First-principles data

Y on La's site next to a vacancy of O in hexagonal La2O3 (space group P-3m1) (charge -1, spin 1/2, on the O site with 6 La at a mean 2.73 Å, about C1 symmetry, nucleus: La with 7 O at 2.31 to 2.76 Å, 6.74 Å from the atom with the most spin) was studied in HSE06 (remark: this charge is never the stable one; the defect's images may have set the spin's place), where its Voronoi atomic spin population ρ equals 0.005 electrons, its integrated d spin density inside the atomic PAW sphere equals 0.003 electrons and its f-orbital spin population in the atom's PAW sphere equals 0.002 electrons.

Within PBEsol on r2SCAN+rVV10 geometries, a shorted Hf0.5Zr0.5O2 FeCAP (Pca21 phase, (001) orientation) with RuAl(110) on both sides (8 cation planes thick, ordered alloy, CsCl-type RuAl strained to fit the film, abrupt single-domain model, polarization counted from cubic fluorite, with 1/2 O added and 1/2 H added for each outermost cation at its top interface, polarized toward the top interface) (remark: not checked against measurements; includes any change in the interface's reconstruction) is found to have a ΔE (stoichiometric to hydroxylated interface, O2 and H2 references, 0 K, uncorrected) of -4.28 eV per OH added.

Within RPBE ΔSCF on r2SCAN+rVV10 geometries, a Cl atom (bonded to Mo, and to Ta of the surface; Cl-Mo 2.52 Å, Cl-surface Ta 2.46 Å; one of 2 alike) of intact adsorbed MoCl5 on TaN(100) (cubic, clean, distorted) (coverage 0.65 × 10¹⁴ cm⁻²) (remark: not checked against measurements; the thin slab distorts; the surface is metastable, as it has a lower form; may be in another magnetic state; the slab is probably too thin, so it may be 0.4 eV off) is found to have a Cl 2p3/2 BE shift (after adding the work function of the surface without adsorbates, reference: Cl attached to H in HCl vapor) of -5.16 eV.

Within r2SCAN, Cr solute at the Σ5(310)[001] STGB in fcc Cu (solute swapped for a Cu atom 3.3 Å from the plane of the boundary, one per 0.81 nm² of boundary area) (remark: this method missed its lab check) is found to have a solute segregation energy, referenced to a substitutional site in bulk Cu (negative values favour segregation) of 0.05 eV.

Within PBEsol, an adsorbed Ta monomer at a type-B step (triangular microfacet) on Pd(111) (remark: the same calculation in r2SCAN+rVV10 missed its lab check on metal adatoms; the adatom is metastable, as it's lower once it enters or rearranges the surface; the program warned about an electronic state) is found to have an adsorption energy at the step foot, relative to the free atom (negative = bound) of -9.710 eV.

A Ga atom (neighbours O at 1.89, 1.91, 1.92, 1.99 and 2.10 Å; nearest metal Zn at 2.73 Å; 3.94 Å from the defect) at an O vacancy (charge +2; the missing O was bonded to 2 Ga and 1 Zn; nearest metals Ga at 1.9 Å, Ga at 2.0 Å, Zn at 2.0 Å, Zn at 3.2 Å and Ga at 3.3 Å) in amorphous Ga-Zn mixed oxide with a molar Ga-to-Zn ratio of 2:1 was studied in LAK ΔSCF on r2SCAN geometries (remark: not checked against measurements; a learned potential made the glass; includes a lasting rearrangement of the glass; without the cell's charged background, about 0.2 eV higher per unit of positive charge), where its EB(Ga 2p) − ⟨EB(Ga 2p, defect-free film)⟩ equals 0.22 eV.

Within HISS, low-density amorphous InGaZnO4 (5.24 g/cm³) with one O atom replaced by Cl (site average) (remark: a learned potential made the glass; not checked against measurements) is found to have a Fermi level, counted upwards from the conduction band minimum, at which the ion takes two electrons and parts into a neutral O vacancy and a distant ion (charge +1) of 0.21 eV.

the reaction Hf(NH3)(Cp)* → Hf(Cp)* + NH3* on Hf/N-terminated HfN(100) was studied in harmonic transition-state theory on r2SCAN+rVV10//rev-vdW-DF2 (remark: the same calculation in rev-vdW-DF2 missed its lab check on barriers; only an estimate, as no saddle converged), where its log10 of the forward rate constant in s⁻¹ at 200 °C equals 10.1, its log10 of the forward rate constant in s⁻¹ at 300 °C equals 10.7, its log10 of the forward rate constant in s⁻¹ at 400 °C equals 11.1 and its common logarithm of the rate constant of the back reaction in s⁻¹ per site, at 300 °C and unit coverages equals 7.0.